Calculated properties

AM05 gives Cd3Mg2Ba (space group P4/mmm) a density of states within about 0.2 eV of the Fermi level of 0.480 states/eV per atom.
HSE06+D3(BJ) predicts that SbPS (space group P4/nmm) has a density of states within about 0.2 eV of the Fermi level of 0.209 states/eV per atom.
r2SCAN+rVV10 predicts that ZrHfS3Te (space group P3m1) has a density of states within about 0.2 eV of the Fermi level of 0.189 states/eV per atom.
SCAN gives L1₂-ordered AgPt3 (ε = +2.25% along [111], all other strain components zero) a density of states within about 0.2 eV of the Fermi level of 0.884 states/eV per atom and a mean Fermi velocity of 4.051 10⁵ m/s.
r²SCAN gives Nb3B4 (space group Immm) a density of states within about 0.2 eV of the Fermi level of 0.278 states/eV per atom.
TASK predicts that TaCsCl3 (space group P63/mmc) (remark: doubtful: the k-mesh, or the interpolation on it, may be too coarse) has a density of states within about 0.2 eV of the Fermi level of 0.027 states/eV per atom.
PBEsol predicts that TaLaP2 (space group R-3m) has a density of states within about 0.2 eV of the Fermi level of 0.360 states/eV per atom, a mean Fermi velocity of 4.522 10⁵ m/s, a shear modulus (Hill average) of 67.77 GPa, a Young's modulus (Hill average) of 172.8 GPa, an elastic constant C11 of 208.6 GPa and an elastic constant C12 of 67.87 GPa.
LDA gives Zn2Pb3SeTe4 (space group R3m) a density of states within about 0.2 eV of the Fermi level of 0.091 states/eV per atom.